* 4H-SiC [P63mc], Mg on Si's site next to O on C's site, in its lowest form at each charge: r²SCAN (remark: not checked against measurements) (+1/0) defect level above the top of the valence band 0.14 eV, pressure coefficient of ε(+1/0) − E_V 0 meV/GPa, pressure coefficient of the depth of the (+1/0) charge transition level below the conduction band edge 2 meV/GPa
* O vacancy close to the GaAs(110)/HfO2 interface, interface 1 (HfO2 on the upper (110) face of GaAs), 0.0 Å into GaAs, bonded to 1 Ga + 1 Hf: HSE06 (remark: one site in one model) net spin moment of the cell at charge -1 1 μB, shortest distance between neighbouring atoms across the vacancy, Ga-Hf, charge state -1 2.95 Å, max. Hirshfeld spin per atom (Ga, q = -1) 0.29 μB
* V_Si near the interface of HfO2/SiO2 on Si0.75Ge0.25(001) strained to Si, 1.6 Å into Si0.75Ge0.25 from interface 4, lower (001) face of Si0.75Ge0.25 against SiO2, site bonded to 4 Si: HSE06 (remark: one site in one model; includes a wider rearrangement of the stack; not converged with the cell's size; this method missed its lab check) effective electron correlation energy, U_eff, of the defect in charge state -1 0.47 eV
* rutile SnO2 [P42/mnm], Al_Sn defect, total magnetic moment 1 μB for q = 0 and 0 μB for q = -1: HISS (remark: the carrier changes its orbital on the way; such barriers missed their lab check, and real ones can be far lower) classical barrier to electron trapping by the defect in charge state 0, from configuration-coordinate curves 0.24 eV, Marcus activation energy for electron capture by the defect in charge state 0 0.25 eV, non-radiative hole-capture barrier by Marcus theory, starting from charge state -1 0.00 eV